DFT results

crystal	system	functional	remark	result
amorphous In-Zn oxide (In:Zn = 1:5)	Zn atom (bonded to 4 O; 2.49 Å from the defect) at interstitial H (charge -1; as a hydroxyl; nearest metals Zn at 2.0 Å, Zn at 2.3 Å, Zn at 2.5 Å, Zn at 2.5 Å and Zn at 2.8 Å)	LAK on r2SCAN geometries	such values missed their lab check; a learned potential made the glass; it may ionize in a larger cell; metals trap two of the electrons, and in HSE06 such forms are almost never as stable as charge +1	quadrupole coupling C_Q of ⁶⁷Zn 21.9 MHz
amorphous Ga-Zn-O with Ga:Zn = 1:5	Zn atom (bonded to 4 O at 1.93 to 1.99 Å) (the higher in coupling of 2 such), non-defective cell, melt-quench realization 4	HSE06 on r2SCAN geometries	such values missed their lab check; a learned potential made the glass	quadrupole coupling C_Q of ⁶⁷Zn 22.3 MHz
amorphous Ga-Zn-O with Ga:Zn = 1:2	Zn atom (bonded to 4 O; 3.96 Å from the defect) at an O vacancy (charge +2; the missing O was bonded to 1 Ga and 2 Zn; nearest metals Zn at 1.7 Å, Ga at 2.6 Å, Zn at 3.1 Å, Zn at 3.2 Å and Ga at 3.3 Å)	LAK on r2SCAN geometries	such values missed their lab check; a learned potential made the glass; the sign means little, as η is near 1	quadrupole coupling C_Q of ⁶⁷Zn 15.4 MHz
a-In–Ga–Zn–O with cation ratio In:Ga:Zn = 1:3:6	Zn atom (bonded to 4 O; 3.18 Å from the defect) at interstitial H (charge -1; as a hydroxyl; nearest metals Zn at 2.5 Å, Ga at 2.5 Å, Zn at 2.5 Å, Ga at 2.7 Å and Zn at 3.0 Å)	HSE06 on r2SCAN geometries	such values missed their lab check; a learned potential made the glass; metals trap two of the electrons, and in HSE06 such forms are almost never as stable as charge +1; includes a lasting rearrangement of the glass	quadrupole coupling C_Q of ⁶⁷Zn 34.7 MHz
amorphous In-Zn oxide (In:Zn = 1:2)	Zn atom (bonded to 4 O; 3.40 Å from the defect) at an O vacancy holding one H (charge -1; as H on metal; the missing O was bonded to 3 In and 1 Zn; nearest metals In at 2.2 Å, In at 2.2 Å, Zn at 2.3 Å, In at 2.3 Å and In at 3.1 Å)	r²SCAN	such values missed their lab check; a learned potential made the glass; it may ionize in a larger cell; metals trap two of the electrons, and in HSE06 such forms are almost never as stable as charge +1; the sign means little, as η is near 1	quadrupole coupling C_Q of ⁶⁷Zn -16.1 MHz; field-gradient asymmetry η 0.97
amorphous In-Zn-O with In:Zn = 1:3	Zn atom (bonded to 4 O; 3.58 Å from the defect) at an O vacancy with one H 2.2 Å away (charge -1; as H on metal; the missing O was bonded to 1 In and 3 Zn; the metals nearest to the vacant site are Zn at 1.6 Å, In at 1.9 Å, Zn at 2.1 Å, Zn at 2.2 Å and Zn at 3.2 Å)	HSE06 on r2SCAN geometries	such values missed their lab check; a learned potential made the glass; the structure isn't a minimum in HSE06; it may ionize in a larger cell; metals trap two of the electrons, and in HSE06 such forms are almost never as stable as charge +1	quadrupole coupling C_Q of ⁶⁷Zn 17.8 MHz
amorphous Ga-Zn oxide (Ga:Zn = 1:1)	Zn atom (bonded to 4 O; 3.89 Å from the defect) at an O vacancy (charge +2; the missing O was bonded to 2 Ga and 2 Zn; nearest metals Ga at 2.2 Å, Zn at 2.4 Å, Zn at 2.5 Å, Ga at 2.6 Å and Ga at 3.2 Å)	r²SCAN	such values missed their lab check; a learned potential made the glass; the sign means little, as η is near 1	quadrupole coupling C_Q of ⁶⁷Zn -21.7 MHz; field-gradient asymmetry η 0.95
amorphous In-Zn-O with In:Zn = 1:1	Zn atom (bonded to 4 O at 1.87 to 2.11 Å), non-defective cell, melt-quench realization 5	HSE06 on r2SCAN geometries	such values missed their lab check; a learned potential made the glass	quadrupole coupling C_Q of ⁶⁷Zn 31.8 MHz